Computed values

rev-vdW-DF2 predicts that Sn_Ti in TiSi(210) (Si/Ti-terminated, site depth 0.8 Å) (axes b < c < a, Sn relaxes off the site) (remark: this method missed its lab check on pure metals) has an energy to substitute tin for titanium, with solid α-tin and solid titanium as reservoirs of 2.16 eV and an E<sub>seg</sub> (vs. equivalent site 5.1 Å deep, negative when this site is preferred) of -2.40 eV.
RPBE on rescaled rev-vdW-DF2 geometries predicts that a substitutional Hf impurity at a lattice site 1.4 Å beneath the (100) surface of Mo (remark: the same calculation in rev-vdW-DF2 missed its lab check on pure metals; run without spin, though it may be magnetic) has an E<sub>f</sub>(Hf_Mo) with respect to solid Hf and Mo of -0.10 eV and an E<sub>seg</sub> (vs. equivalent site 4.6 Å deep, negative when this site is preferred) of -0.09 eV.
r2SCAN+rVV10 on rescaled rev-vdW-DF2 geometries predicts that the Al-terminated NiAl(100) slab with one Cu atom substituted for Al in its uppermost atomic plane (remark: the same calculation in rev-vdW-DF2 missed its lab check on pure metals; the clean slab may be magnetic) has an E<sub>f</sub>(Cu_Al) with respect to solid Cu and Al of 0.29 eV.
PBEsol on r2SCAN geometries gives Na substituted at the Mo position in non-crystalline MoN (mean over sites) (remark: not checked against measurements; a learned potential made the glass) a substitutional formation energy referenced to bulk Na and bulk Mo of 1.43 eV.
BEEF-vdW on rescaled rev-vdW-DF2 geometries gives substitutional Ta at the Al site 2.1 Å below the Al/Ru-terminated RuAl(110) surface (remark: the same calculation in rev-vdW-DF2 missed its lab check on pure metals) an E<sub>f</sub>(Ta_Al) with respect to solid Ta and Al of -0.45 eV and an E<sub>seg</sub> (vs. equivalent site 4.2 Å deep, negative when this site is preferred) of -0.05 eV.
r2SCAN predicts that Zr substituted at the Ti position in non-crystalline Ti<sub>35</sub>Al<sub>15</sub>N<sub>50</sub> (mean over sites) (remark: not checked against measurements; a learned potential made the glass) has a substitutional formation energy referenced to bulk Zr and bulk Ti of -0.01 eV.
r2SCAN+rVV10 on rescaled rev-vdW-DF2 geometries predicts that Pd in place of one Ni atom 3.4 Å below the ferromagnetic Ni(100) surface (remark: the same calculation in rev-vdW-DF2 missed its lab check on pure metals) has an incorporation energy of Pd in place of Ni with respect to crystalline Pd and ferromagnetic crystalline Ni of 0.25 eV and an E<sub>seg</sub> (vs. equivalent site 5.2 Å deep, negative when this site is preferred) of -0.02 eV.
r2SCAN predicts that Sb substituted at the Cu position in non-crystalline Cu<sub>50</sub>Ta<sub>50</sub> (mean over sites) (remark: not checked against measurements; a learned potential made the glass; only 2 sites gave a value) has a substitutional formation energy referenced to bulk Sb and bulk Cu of 0.23 eV.